orthorhombic Sr₂Si was studied in DFT (r2SCAN), where its C11 equals 46.7 GPa, its C12 equals 17.0 GPa, its C13 equals 18.0 GPa, its C22 equals 58.4 GPa, its C23 equals 23.4 GPa and its C33 equals 57.5 GPa.